Calculated properties

[PET-OMat-S+D3(BJ) (machine-learned potential)] In₇GaSe₄S₄ (P3m1), +1.5% [0001] uniaxial strain: strain energy = 0.640 meV/atom, uniaxial stress (+ tensile, − compressive) = 0.473 GPa
[MACE-MPA-0 (machine-learned potential)] FeIr3 (Pm-3m), +0.75% biaxial strain in the (111) plane: strain energy = 3.230 meV/atom, average in-plane stress (tensile positive) = 4.815 GPa
[PET-OMat-S (machine-learned potential)] intermetallic BaEu₂Cu₆Al₃ (C2/m), +1.2% isotropic strain within the (010) plane: strain energy = 2.043 meV/atom, average in-plane stress (tensile positive) = 1.227 GPa
[MACE-MPA-0 (machine-learned potential)] Cu3AsS4 (P-43m), +2% uniaxial strain along [001]: strain energy = 0.841 meV/atom, uniaxial stress (+ tensile, − compressive) = 0.737 GPa
[PET-OMat-S (machine-learned potential)] intermetallic InGa₂ (I4/mmm), +1% isotropic strain within the (001) plane: strain energy = 0.609 meV/atom, average in-plane stress (tensile positive) = 0.441 GPa
[HSE] Ba₃Cu₆SiGe₂ (C2/m), (001)-plane biaxial strain: +2.25%, cell clamped out of plane (remark: doubtful): strain energy = 11.34 meV/atom
[PET-OMAD-S (machine-learned potential)] In₂Ga₂N₃As (P3m1), -0.8% [0001] uniaxial strain: strain energy = 0.479 meV/atom, uniaxial stress (+ tensile, − compressive) = -1.248 GPa
[SevenNet-0 (machine-learned potential)] Nb₃Si₅C₈ (P3m1), +2.4% strain along [11̄00], no Poisson relaxation: strain energy = 6.494 meV/atom, uniaxial stress (+ tensile, − compressive) = 7.357 GPa
[EAM (force field)] Co4Ag3 (R-3m), +1.5% uniaxial strain along [11-20]: strain energy = 1.241 meV/atom, uniaxial stress (+ tensile, − compressive) = 1.879 GPa
[GGA-PBEsol] titanium niobium tungsten carbide (Ti₂NbWC₃) (Cm), +1.2% isotropic strain within the (001) plane: strain energy = 4.513 meV/atom, average in-plane stress (tensile positive) = 5.290 GPa
[MACE-MPA-0 (machine-learned potential)] tantalum cobalt iridium germanide (Ta₂CoIrGe₂) (Pmc2₁), +2.4% isotropic strain within the (100) plane: strain energy = 12.92 meV/atom, average in-plane stress (tensile positive) = 5.294 GPa
[PET-OMat-S (machine-learned potential)] intermetallic Nb₂CoIrNi₈ (P4̄m2), +1.6% strain along [100], no Poisson relaxation: strain energy = 3.459 meV/atom, uniaxial stress (+ tensile, − compressive) = 5.578 GPa
[LDA] rock-salt yttrium nitride, -1.5% isotropic strain within the (111) plane: strain energy = 7.917 meV/atom, average in-plane stress (tensile positive) = -6.181 GPa
[PET-OMat-S (machine-learned potential)] intermetallic Ru₃Co₂ (I4/mmm), -2.4% [001] uniaxial strain: strain energy = 5.579 meV/atom, uniaxial stress (+ tensile, − compressive) = -5.509 GPa
[PET-OMat-S (machine-learned potential)] Cd₅S₃Te₂ (Imm2), +1.5% isotropic strain within the (010) plane: strain energy = 3.168 meV/atom, average in-plane stress (tensile positive) = 1.104 GPa
[SevenNet-l3i5 (machine-learned potential)] YSc4GaN6 (P2/m), +4.5% uniaxial strain along [100], other dimensions held: strain energy = 23.36 meV/atom, uniaxial stress (+ tensile, − compressive) = 13.42 GPa
[Stillinger-Weber (force field)] HgZn₄S₂Te₃ (Cm), -0.75% isotropic strain within the (001) plane: strain energy = 0.979 meV/atom, average in-plane stress (tensile positive) = -0.825 GPa
[EAM (force field)] intermetallic Fe₃Pt₁₂Al (P4/mmm), +2.25% isotropic strain within the (001) plane: strain energy = 10.10 meV/atom, average in-plane stress (tensile positive) = 4.863 GPa
[PET-OMat-S (machine-learned potential)] intermetallic BaCuZn₂ (Cmcm), +0.75% [100] uniaxial strain: strain energy = 0.179 meV/atom, uniaxial stress (+ tensile, − compressive) = 0.330 GPa
[LDA] magnesium mercury sulfide (MgHgS₂) (Cm), +1% isotropic strain within the (001) plane: strain energy = 0.856 meV/atom, average in-plane stress (tensile positive) = 0.587 GPa
[GGA-PBEsol] thortveitite-type indium germanate, (100)-plane biaxial strain: -3.6%, cell clamped out of plane: strain energy = 33.10 meV/atom, average in-plane stress (tensile positive) = -11.65 GPa
[CHGNet 0.3.0 (machine-learned potential)] Rh4Cu2In2BC (I4/mmm), +2.25% shear strain between [110] and [001]: strain energy = 0.220 meV/atom, shear stress = 0.350 GPa
[GGA-PBEsol] Si₅Ge₄Sn (Imm2), -2.4% [001] uniaxial strain: strain energy = 3.766 meV/atom, uniaxial stress (+ tensile, − compressive) = -2.144 GPa
[GGA-PBEsol] copper hafnium telluride (Cu₂HfTe₃) (C2/m), -1.2% [100] uniaxial strain: strain energy = 0.926 meV/atom, uniaxial stress (+ tensile, − compressive) = -1.001 GPa